r2SCAN+U gives trigonal Ba$_{3}$CaCo$_{2}$O$_{8}$ in P$\bar{3}$m1 (remark: has imaginary modes) a lowest phonon frequency ω$_{min}$ (imaginary shown as negative) of -67 cm-1, a maximum phonon frequency of 819 cm-1 and a highest LO phonon frequency at Γ of 806 cm-1.
r2SCAN+rVV10 gives monoclinic SrBiAlS$_{4}$ in P2$_{1}$/m (remark: has imaginary modes) a lowest phonon frequency ω$_{min}$ (imaginary shown as negative) of -62 cm-1, a maximum phonon frequency of 516 cm-1 and a highest LO phonon frequency at Γ of 516 cm-1.